First-principles data

compound	symmetry	case	method	result
Li2Na2SSe	P4mm, no. 99	-	r2SCAN+rVV10	electron effective mass 0.31 m_e
CoTa2W	Fm-3m, no. 225	lattice parameters set to Ta2WRu values	r2SCAN+SOC	magnetic moment 0.28 μB per atom